Calculated properties

DFT-r2SCAN run on IrAl (Pm-3m, cubic), freestanding nanowire (growth direction [100], diameter 1.17 nm), 24 atoms per repeat, as Al12Ir12 finished: average bond length change upon relaxation from the ideal cut = -0.8 %, maximum transverse internuclear separation d_max in the wire = 11.4 Å
DFT-r2SCAN run on amorphous ternary oxide containing indium and gallium in a mole ratio of 1 to 2, Ga atom (bonded to 5 O at 1.86 to 2.02 Å), defect-free, quenched sample 1 (remark: such values missed their lab check; a learned potential made the glass) finished: ⁷¹Ga QCC (C_Q) = 14.9 MHz, η (EFG) = 0.85
r²SCAN+rVV10 run on oxygen substituting for nitrogen at the 180-degree domain wall on (21-30) in wurtzite AlN, an IDB* with a kink every 2½ cells, whose step moves those kinks, at +2% biaxial strain across the polar axis, charge +1, one defect per 82 Å² of wall (remark: not checked against measurements; uncorrected for its images' field, which can attract the wall) finished: domain-wall step barrier through the defect, easier direction = 0.679 eV, activation energy for the domain wall to step through the defect (harder direction) = 0.680 eV, overall energy barrier for the domain wall to pass the defect, easier direction = 0.956 eV, overall barrier to wall passage through the defect, higher-barrier direction = 1.011 eV
r²SCAN + a Boltzmann size-effect model run on Au2InGa2 (P63/mmc, hexagonal), (11-20) top surface, current along [1-100], single crystal with fully diffuse surfaces (remark: not checked against measurements; its bulk resistivity comes from a calculation that missed its lab check) finished: line resistivity at 295 K (5 nm CD, aspect ratio 1) = 29.1 uOhm cm, line resistivity at 295 K (10 nm CD, aspect ratio 1) = 19.2 uOhm cm, line resistivity at 295 K (20 nm CD, aspect ratio 1) = 14.2 uOhm cm
HSE06 on r²SCAN+rVV10 geometries run on antipolar orthorhombic (Pbca) HfO2 with Mg on 3.12% of the cation sites and compensating vacancies on 1.56% of the O sites, clamped to the polar phase's (001) plane at -3% biaxial strain, in its own lowest orientation, one quasi-random Hf31MgO63 cell (remark: not checked against measurements) finished: calculated electronic band gap (counting any defect levels) = 5.49 eV
transition-state theory on r²SCAN+rVV10 run on single Cu adatom at an Si-substituted A-type step of Cu(111), with every second edge atom replaced by Si (remark: this method missed its lab check on barriers; the added element's arrangement is assumed) finished: step-edge diffusion hop rate per path along the lower side of the step at 25 °C = 160000 s⁻¹, step-edge diffusion hop rate per path along the lower side of the step at 100 °C = 4.8e+06 s⁻¹, step-edge diffusion hop rate per path along the lower side of the step at 250 °C = 2.4e+08 s⁻¹, step-edge diffusion hop rate per path along the lower side of the step at 400 °C = 2.1e+09 s⁻¹
ωB97M-V//ωB97X-D3(BJ) run on the gas-phase dissociation InH2(hmds)⁺ → InH(hmds) + H⁺, hmds: bis(trimethylsilyl)amido (remark: not checked against measurements) finished: E_diss at 0 K = 8.74 eV
transition-state theory on ωB97M-V//PBE0-D3(BJ) run on the gas-phase reaction ZrCl3(NEt2) → ZrCl3(NHEt) + C2H4 (remark: not checked against measurements) finished: common logarithm of the unimolecular rate coefficient in the high-pressure limit (s⁻¹), 200 °C = -20.7, common logarithm of the unimolecular rate coefficient in the high-pressure limit (s⁻¹), 300 °C = -14.7, common logarithm of the unimolecular rate coefficient in the high-pressure limit (s⁻¹), 400 °C = -10.4
r²SCAN+rVV10 run on HfCp2Me2 adsorbed on α-cristobalite SiO2(101) with 2.4 OSiMe3 and 2.4 OH per nm², coverage 0.61 per nm², intact (remark: one of several forms of this termination) finished: closest nonbonded contact between adsorbate Hf and surface H = 3.46 Å
DFT-PBEsol run on H-saturated Si(100)-2×1 (two H per dimer, one on each Si), band of the bend of SiH bonded to three Si (4 modes per cell) at the reacting site before the step Si-H* + HfCp(NMe2)3 → Si-Hf(C5H5)(NMe2)2* + HNMe2, 1.2 nm² cell finished: intensity-weighted band centre (harmonic) = 582 cm⁻¹
HISS run on H_i near the interfaces of the HfO2/SiO2/Si(110) stack, 0.1 Å into the amorphous SiO2 from interface 3, the second interface of SiO2 with HfO2, bonded to 1 O at charge +1, bonded to 2 Hf at charge -1 (remark: one site in one model; a metastable level in HSE06; the same calculation in HSE06 missed its lab check) finished: 0/-1 CTL with respect to the VBM of Si = 0.03 eV
RPBE//r²SCAN+rVV10 run on β-Si3N4(0001), surface coverage 6.0 NH2 nm⁻² and 6.0 NH nm⁻², reaction N-H* + SiH3(NSi2H6) → N-SiH2(NSi2H6)* + H2 (first ligand exchange), 1.50 nm² cell (remark: not checked against measurements) finished: reactant adsorption energy (negative if bound) = 0.38 eV, reaction energy from separated reactants to separated products = 0.08 eV, energy change from the separated reactants to the separated products, at the energetically preferred site found = -0.15 eV, E_rxn with the gaseous product still adsorbed, relative to the separated reactants = 0.28 eV